First-principles data

SiMe3(NHSiMe3) adsorbed on bare monoclinic HfO2(001), molecularly adsorbed at 0.95 per nm²
functional: r2SCAN+rVV10
remark: not checked against measurements; the surface is metastable, as it has a lower form; at best metastable, as a reacted form is lower in r2SCAN+rVV10; a bond of the surface opens
adsorption energy (negative if bound): -1.58 eV

Ti(N(CH3)2)2Cl2 adsorbed on Al-terminated γ-TiAl(110) precovered with 7.3 Cl per nm², 1.37 nm² cell
functional: r2SCAN+rVV10//rev-vdW-DF2
remark: the same calculation in rev-vdW-DF2 missed its lab check on clean surfaces; the surface itself rearranges; the layer rearranges into a lower form than its reference; the layer has a lower arrangement that the search missed; the search may have missed a lower arrangement of the layer; may include a further rebuilding of the surface; the layer is metastable; the slab's lower magnetic state isn't used
adsorption energy E$_{ads}$ (negative = bound): -0.93 eV

Al(CH$_3$)$_2$Cl/RhAl(110) adsorption system (Al/Rh-terminated, 3.0 CH$_2$CHCH$_2$/nm² preadsorbed), in-plane cell area 1.01 nm²
functional: r2SCAN+rVV10//rev-vdW-DF2
remark: the same calculation in rev-vdW-DF2 missed its lab check on clean surfaces
adsorption energy E$_{ads}$ (negative = bound): -1.72 eV
change in E$_{ads}$ with respect to the pristine surface (positive = less strongly bound): 0.14 eV

Ni(dmap)2 adsorbed on Ni/Si-terminated NiSi(111) precovered with 13.0 Si per nm², 1.54 nm² cell, dmap: 1-dimethylamino-2-propoxide
functional: RPBE//rev-vdW-DF2
remark: the same calculation in rev-vdW-DF2 missed its lab check on clean surfaces; the search may have missed a lower arrangement of the layer
adsorption energy E$_{ads}$ (negative = bound): -0.25 eV